Calculated properties

PtCo3 in Pm-3m by PBEsol+DMFT → calculated energy band gap 0.00 eV
trigonal MoS2SeTeTi in P3m1, 2 + 2 superlattice by rVV10 → density of electronic states g(E) within roughly 0.4 eV on either side of the Fermi level 0.433 states/eV per atom
VMoGe4 in Cmme, 2 + 2 superlattice by PET-MAD-S 1.6 (machine-learned potential) → mean atomic volume 14.7 Å3/atom
orthorhombic Co3Ir4Ni3 in Pmmn, 2 + 2 superlattice by r²SCAN (remark: doubtful: it includes the strain energy of another functional's geometry) → formation energy per atom 0.07 eV per atom
ZrSnO4 in P-421m, 2 + 2 superlattice by MACE-MPA-0 (machine-learned potential) → mean atomic volume 13.0 Å3/atom
rhombohedral CCdN2 in R-3m by r²SCAN → calculated energy band gap 2.77 eV
tetragonal AgAuTa6 in P4/mmm, 1 + 1 superlattice by r²SCAN → formation energy per atom 0.09 eV per atom
orthorhombic FeHfNiZr in Amm2 by r²SCAN → mean atomic volume 16.0 Å3/atom
trigonal Cs2I6Mo in P-3m1 by PET-OMat-S (machine-learned potential) → mean atomic volume 46.2 Å3/atom
cubic ordered Fe3Si0.5Ge0.5 in Pm-3, 1 + 1 superlattice by PBEsol+DMFT → largest long-lived d-shell local moment in the paramagnetic state 1.335 μB, maximum equal-time d-shell moment 2.120 μB, quasiparticle mass enhancement 3.116
orthorhombic Mo2Re2TaTi in Imm2, 1 + 1 superlattice by PET-OMAD-S (machine-learned potential) → formation energy per atom -0.09 eV per atom
hexagonal As2CuLa2Ni in P-6m2 by r²SCAN → crystal density 7.215 g/cc, mean NN distance 2.643 Å, unit cell dimension a 4.150 Å, lattice parameter c 8.487 Å, average distance from La to its 12 nearest neighbors 3.201 Å